First-principles data

compound, symmetry, theory, volume [Å³/atom]
tetragonal BaZnGa₃, I4̄m2, GGA-PBEsol, 21.3